Task: estimate the r2SCAN+rVV10 result for Al2Se3 in Cc.
Answer: electron density of states mass 0.45 m_e, effective density of conduction states at 300 K 7.7e+18 per cm³, distance to the next conduction band 0.52 eV, hole mass 1.6 m_e, hole density of states mass 3.9 m_e and effective density of valence states at 300 K 1.9e+20 per cm³